compound & space group & theory & DOS at the Fermi level [per eV per atom] \\
\hline
tetragonal Sc$_2$FeRu$_5$Si$_2$ & P4/mbm, tetragonal & DFT-r2SCAN & 0.59 \\
tetragonal Sr$_2$MgGa$_3$Ge$_4$ & P-4m2, tetragonal & DFT-r2SCAN & 0.26 \\
MgIrSi & Pnma & DFT-r2SCAN & 0.35 \\
orthorhombic SrPdIn$_4$ & Cmcm, orthorhombic & DFT-r2SCAN & 0.35 \\
Pd7Sn & Fm-3m & DFT-r2SCAN & 1.02 \\
Y2CuAg & P4/mmm & DFT-r2SCAN & 0.56 \\
rhombohedral Nd$_2$Ir$_7$ & R-3m, rhombohedral & DFT-r2SCAN & 0.84 \\
PdPt9In2 & P4/mmm & DFT-r2SCAN & 0.99 \\